DFT results

At the r2SCAN meta-GGA level, YRhInGa4 (space group P4/mmm) shows a lattice constant a of 4.396 Å and a lattice constant c of 6.834 Å.